DFT results

Calculations on a sheet of Bi2SeS2 with MS2 yield an EA of 3.80 eV.
With HSE06@PBE, we obtain for pyrochlore lead pyrotantalate a computed lowest direct band-gap energy E$_{dir}$ of 3.140 eV.